r2SCAN + Boltzmann transport with a constant mean free path run on MoIr₃ (P6₃/mmc), r2SCAN structure (remark: not checked against measurements) finished: orbital MR (B ⊥ I, Bλ = 100 T nm, three-axis average) = 0.84 %, orbital MR (B ⊥ I, Bλ = 1000 T nm, three-axis average) = 29 %, relative resistivity change from orbital motion in a longitudinal magnetic field, averaged over three axes at Bℓ = 100 T nm = 0.20 %, relative resistivity change from orbital motion in a longitudinal magnetic field, averaged over three axes at Bℓ = 1000 T nm = 4.6 %
RPBE//rev-vdW-DF2 run on the reaction CH3CHC(O)CHCHCHCH* → CH2CHC(O)CHCHCHCH* + H* on Ni(111) (remark: not checked against measurements; close to its periodic image, so may depend on the cell's size) finished: reaction energy with each species adsorbed separately = 0.02 eV
r2SCAN run on amorphous In-Ga-Zn oxide (In:Ga:Zn = 3:1:2), In atom (bonded to 6 O; 3.74 Å from the defect) at an O vacancy (charge 0; the missing O was bonded to 1 In, 2 Ga and 1 Zn; nearest metals In at 1.7 Å, Ga at 2.0 Å, Zn at 2.1 Å, Ga at 2.2 Å and In at 3.7 Å) (remark: such values missed their lab check, which had only other elements; a learned potential made the glass; it may ionize in a larger cell; the sign means little, as η is near 1) finished: ¹¹⁵In NMR quadrupolar coupling parameter C_Q = 113 MHz, EFG asymmetry parameter η = 0.95
r2SCAN+rVV10//rev-vdW-DF2 run on NH/TiN(100), N/Ti-terminated surface, 1.07 nm² cell (remark: not checked against measurements; the surface itself rearranges; may be far too high, as forms that rebuild the surface were set aside) finished: mean formation energy per adsorbate at 7.5 per nm², against NH₃(g) and H₂(g) = 0.85 eV
HSE06 ΔSCF on r2SCAN+rVV10 geometries run on amorphous SiO2 with 4.1 Si-CH3 per nm², C atom (in a molecule with no bond to the surface; bonded to H and 2 C; one of 5 alike) of intact adsorbed PhSH, coverage 0.69 per nm² (remark: its lab check passed, but had no case like this; one small patch, and a learned potential made the glass) finished: BE(C 1s) relative to E_vac of the surface prior to adsorption (single-line experimental calibration) = 289.19 eV
r2SCAN run on InGaZnO₄ in the amorphous state, Ga atom (bonded to 4 O; 2.84 Å from the defect) at interstitial H (charge -1; as H on metal; nearest metals Zn at 1.7 Å, Zn at 1.7 Å, Ga at 2.8 Å, Zn at 3.4 Å and Ga at 3.5 Å) (remark: such values missed their lab check; a learned potential made the glass; usually not the lowest form at this charge; includes a lasting rearrangement of the glass) finished: ⁷¹Ga quadrupole coupling constant (C_Q) = 23.6 MHz, EFG asymmetry parameter η = 0.57
rev-vdW-DF2 run on decomposition of surface-bound CH₂CHCCH to surface-bound CHCHCCH and hydrogen adatom on Ir(211) finished: C-H bond length in the transition state (breaking bond) = 1.50 Å, abs(ν_imag) at the TS, rigid slab = 824 cm-1, q_ads(TS), net Bader charge = -0.49 e, zero-point energy contribution to the forward activation barrier = -0.13 eV
one-shot HSE06 on r2SCAN+rVV10 orbitals and geometries run on vacuum-separated HfO₂ (111) slab containing 5 cation planes and constructed from the non-centrosymmetric orthorhombic structure (space group Pca2_1), polar axis c, in-plane lattice relaxed, with areas as cut, with 1 × (OH⁻ added on the positive face and H⁺ added on the negative face) per 45 Å² cell (remark: not checked against measurements; sensitive to the arrangement of H; the k-mesh can miss a band edge) finished: E_vac − E_CBM(bulk) at the positive polar face = 1.15 eV, electron affinity from the bulk CBM at the negative polar surface = 1.11 eV
RPBE run on hcp cobalt, Mg_Co center (remark: this method missed its lab check) finished: V_rel = 5.2 Å^3, rate of change of formation energy with (001) in-plane biaxial tensile strain = -80 meV/%, strain derivative of the defect formation energy under uniaxial tension along [100] = -23 meV/%
r2SCAN run on InAs (F-43m) with Bi on 6.25% of the As sites (1.1×10²¹ cm⁻³), periodic array of neutral dopants, at the undoped r2SCAN+rVV10 lattice (remark: not checked against measurements) finished: average relative lattice constant change expected on relaxing the supercell = 0.629 %, doping-induced linear strain coefficient β (ε = βN) = 5.66 Å^3, calculated strain-only band gap change ΔE_g on doping = -0.104 eV
LDA run on polar Pca2₁ phase of ZrO₂ with 3.12 cat.% Be and compensating vacancies on 1.56% of O sites, (001) film at -2% biaxial strain, one quasi-random Zr31BeO63 cell (remark: not checked against measurements) finished: unit-cell dimension a = 5.104 Å, b-axis lattice constant = 4.934 Å, c-axis lattice constant = 5.101 Å
ωB97M(2)//PBE0-D3(BJ) run on gas-phase reaction V(NMe2)4 + NH3 → V(NH2)(NMe2)3 + HNMe2 (remark: not checked against measurements) finished: heat of reaction at 298 K (ΔH, negative if exothermic) = 21.8 kJ/mol